compound, space group, case, functional, remark, result
trigonal LaCoPoO₆, "P312, trigonal", -, vdW-DF2, doubtful: it includes the strain energy of another functional's geometry, ΔEf -1.67 eV/atom
LaOH, F-43m, "(110) surface, 6.0 Å film", LDA, -, electron affinity (EA) 1.76 eV
orthorhombic Pt₂Al, "Pnma, orthorhombic", "Al-site Zn (Zn(Al)), 1 in every 8 substituted", GGA-PBEsol, -, substitution energy E_sub 1.34 eV
HfTi3Mo4C8, P2/m, "neutral C vacancy (site 1 of 3), 32-atom cell", HSE12s, -, density of states within about 0.4 eV of the Fermi energy 0.265 states/eV per atom